| formula | symmetry | method | formation energy [eV/atom] |
|---|---|---|---|
| MgCu3S3Te | P3m1 | PET-OMat-S (machine-learned potential) | -0.41 |
| AgIn$_2$Br$_7$ | No. 166 | r2SCAN | -0.67 |